compound  space group  case  functional  result
tetragonal zircon BiVO4  I41/amd  Er substituting for Bi, 1 in 6  HSE  calculated energy separation between the highest filled and lowest empty states 3.302 eV; net spin magnetisation per cell 3 μB; maximum spin magnetic moment on a single atom 2.956 μB
TiVO<sub>3</sub> (titanium vanadium oxide)  R-3, no. 148  nitrogen-on-oxygen substitution, 1 in every 24 substituted  GGA-PBEsol  calculated energy separation between the highest filled and lowest empty states 0.000 eV
RbKPdBr<sub>4</sub> (rubidium potassium palladium bromide)  Pmmm, no. 47  -  HSE  calculated energy separation between the highest filled and lowest empty states 2.633 eV
Al<sub>5</sub>As<sub>2</sub>InSb<sub>4</sub>  P3m1, no. 156  tin-on-antimony substitution (site 3 of 4), 1 in every 12 substituted  AM05  calculated energy separation between the highest filled and lowest empty states 0.000 eV